First-principles data

formula  case  functional  remark  activation barrier from the adsorbed reactant [eV]
decomposition of the NH adsorbate to H and N adatoms on molybdenum (110)  -  rev-vdW-DF2  this method missed its lab check  1.16
the reaction CH3C(CH2)(CH3)NH2* → CH3C(CH)(CH3)NH2* + H* on Rh(111)  -  RPBE//rev-vdW-DF2  -  0.47
the reaction BOC(CF3)(CHC(CF3)(O))* → hfac* + B* on Ru(0001)  hfac: hexafluoroacetylacetonate  optB88-vdW//rev-vdW-DF2  the same calculation in rev-vdW-DF2 missed its lab check; the barrier may be too low, as DFT didn't follow the whole path  1.18
the reaction CH3C* → CH3* + C* on Ir(111)  -  RPBE//rev-vdW-DF2  -  1.92
the reaction CH3C(CH)N* → CH2C(CH)N* + H* on Si-terminated CoSi2(111)  -  r2SCAN+rVV10//rev-vdW-DF2  the same calculation in rev-vdW-DF2 missed its lab check  1.18